At the DFT-HSE06 level, Mn2Au4Ni3 (C2/m) shows a mean atomic volume of 15.4 Å³/atom.

According to DFT-r2SCAN, MgPb₂ZnTe₄ (Pmm2, No. 25) has a mean atomic volume of 38.6 Å³/atom.